triclinic MnGaO3(1-10) surface (P-1); r2SCAN; surface energy: 1.07 J/m²
rhombohedral Lu3Bi(BO3)4(10-11) surface (R3); r2SCAN; surface energy: 0.87 J/m²
GdCuHg7Zn7Se8S8 (Cm), (31-1) surface; r2SCAN; surface energy: 0.34 J/m²
orthorhombic Ga2SiSe5(100) surface (C2221); r²SCAN+rVV10; surface energy: 0.14 J/m²
hexagonal Y3Zr2Sn3(11-22) surface (P63/mcm); r2SCAN; surface energy: 1.35 J/m²
orthorhombic ZrCoGa2Al3(100) surface (Cmmm), spin-paired calculation; r2SCAN; surface energy: 1.56 J/m²
delta-Ni2Al3(02-21) surface, spin-paired calculation; r2SCAN; surface energy: 2.00 J/m²
hexagonal YAl3C3(10-10) surface (P63/mmc); r²SCAN+rVV10; surface energy: 1.99 J/m²
orthorhombic potassium trithiostannate(013) surface (Pnma); r2SCAN; surface energy: 0.29 J/m²
tetragonal Li7CuGa8S16(111) surface (P-4); r²SCAN+rVV10; surface energy: 0.73 J/m²
rhombohedral In2Ta3S6(0001) surface (R32); r²SCAN+rVV10; surface energy: 0.22 J/m²
tetragonal MgGa2SiN4(110) surface (I-42m); r2SCAN; surface energy: 2.15 J/m²
tetragonal NbMo7(101) surface (P4/mmm); r2SCAN; surface energy: 3.23 J/m²
orthorhombic Zr2VAl3(100) surface (Cmcm); r2SCAN; surface energy: 1.97 J/m²
rhombohedral ordered Ga0.5Al15.5Sb19(10-11) surface (R3); r²SCAN+rVV10 (remark: perhaps lowered by a distortion); surface energy: 0.82 J/m²
monoclinic Li2Ni2Ga3(010) surface (C2/m), spin-paired calculation; r2SCAN; surface energy: 0.79 J/m²